Computed values

compound & symmetry & system & theory & remark & result \\
\hline
4H-silicon carbide & - & P_C–V_C complex, 4H polytype, charge 0, spin 1/2, on the hexagonal site of C and the quasi-cubic site of C, about Cs symmetry, nucleus: P with 4 Si at 2.14 to 2.26 Å, part of the defect, 3.4 Å from the atom with the most spin & DD-PBE0 on HSE06 geometries & this charge is never the stable one; the isotropic part lacks core polarization & isotropic ³¹P hyperfine coupling constant -23.8 MHz; ³¹P anisotropic hyperfine coupling constant b (A∥ = a + 2b) -1.20 MHz \\
rhodium silicide (RhSi) & Pnma & (102) surface, outer planes as cut: Rh/Si/RhSi/Si at depths of 0.0/0.1/0.5/0.8 Å, axes: 5.6 × 3.1 × 6.4 Å & RPBE//rev-vdW-DF2 & not checked against measurements & WF 4.67 eV \\
gas-phase electron–RuCl₃Br collision process yielding the RuCl₃⁺ fragment ion, a neutral Br atom and 2 free electrons & - & - & ωB97M-V//ωB97X-D3(BJ) & not checked against measurements; a ground state's spin is unsure & thermochemical threshold at 0 K 11.52 eV \\
uncovered (111) face of CoSi₂ with a terminal silicon–cobalt–silicon trilayer & - & C atom (in CH3; bonded to 3 H, and to Si of the surface) of reacted AlHMe2 (split into CH3Al (on Co and Si), H (on Co and Si) and CH3 (on Si)), surface concentration Γ = 0.91 nm⁻² & r2SCAN ΔSCF on r2SCAN+rVV10 geometries & its lab check passed, but had no case like this; other products may be lower & Fermi-referenced C 1s XPS binding energy calibrated to a single measured peak 283.21 eV \\